Simulation summary

At the LAK on r2SCAN geometries level, a Ga atom (bonded to 4 O; to 5 O without the defect; 2.26 Å from the defect) at an O vacancy holding one H (charge +1; as H on metal; the missing O was bonded to 2 Ga and 2 Zn; nearest metals Zn at 1.7 Å, Ga at 1.7 Å, Ga at 2.3 Å, Zn at 2.6 Å and Zn at 3.6 Å) in amorphous form of InGaZnO4 (remark: such values missed their lab check; a learned potential made the glass; the sign means little, as η is near 1) shows a quadrupole coupling C_Q of ⁷¹Ga of -9.3 MHz.
According to GGA-PBEsol, the band of the twist of SiH2 bonded to two O (mixed with the symmetric Si-O stretch of O bonded to two Si; motion of the slab's own bonds; one mode per cell) at the reacting site after the step O-H* + O-SiH3* → (O)2SiH2* + H2 (earlier: SiH3(NiPr2) binds at O-H and loses NiPr2 as HNiPr2) on amorphous SiO2 with 4.1 OH per nm² (1.5 nm² cell) (remark: not checked against measurements; one small patch, and a learned potential made the glass; the product may have lower forms; less sure, as it couples to atoms that were held) has an infrared intensity (per cell, field normal to the surface) of 1.4 km/mol.